Crystal	Space group	System	Functional	Remark	Result
rock-salt scandium monosulfide(110) slab	-	7.3 Å thick film	r²SCAN	-	N(E) within ~0.2 eV of E$_{F}$ 0.562 states/eV per atom
hexagonal AgCo(11$\bar{2}$0) slab	P$\bar{6}$m2	9.3 Å thick film	GGA-PBE	-	N(E) within ~0.2 eV of E$_{F}$ 1.149 states/eV per atom; highest spin moment of any atom 1.862 μB
palladium ditelluride	-	thin film exposing the (10$\bar{1}$0) face, thickness ≈ 11 Å, Se substituted for the outermost Te	GGA-PBE	-	N(E) within ~0.2 eV of E$_{F}$ 0.520 states/eV per atom
CdGeN2	P3m1	-	GGA-PBEsol	-	N(E) within ~0.2 eV of E$_{F}$ 0.117 states/eV per atom
molybdenum(110) slab	-	15.6 Å thick film	r²SCAN	-	N(E) within ~0.2 eV of E$_{F}$ 0.709 states/eV per atom
β-brass (CuZn)	Pm$\bar{3}$m	(110) slab, 14.7 Å thick film	revPBE+D3(BJ)	-	N(E) within ~0.2 eV of E$_{F}$ 0.307 states/eV per atom
monoclinic NbPdSe$_{6}$Ta	Cm	2D form, 2-layer slab	PBE+D3(BJ)	-	N(E) within ~0.2 eV of E$_{F}$ 0.187 states/eV per atom
monoclinic Al$_{4}$Ga	C2/m	-	GGA-PBEsol	-	N(E) within ~0.2 eV of E$_{F}$ 0.407 states/eV per atom
monoclinic CHfNZr(010) slab	P2$_{1}$/m	8.1 Å thick film	GGA-PBEsol	-	N(E) within ~0.2 eV of E$_{F}$ 0.260 states/eV per atom
CoCu3Sn4	P-3m1	(10-10) surface, 10.4 Å film	GGA-PBEsol	-	N(E) within ~0.2 eV of E$_{F}$ 0.569 states/eV per atom
trigonal FeNiPt	P3m1	-	GGA-PBEsol	-	N(E) within ~0.2 eV of E$_{F}$ 0.864 states/eV per atom; avg. Fermi velocity v$_{F}$ 4.040 10⁵ m/s; spin polarization near the Fermi level -57.59 %; highest spin moment of any atom 2.775 μB
Hg$_{3}$Li	-	thin film exposing the (0001) face, thickness t ≈ 7 Å	r²SCAN	doubtful	N(E) within ~0.2 eV of E$_{F}$ 0.425 states/eV per atom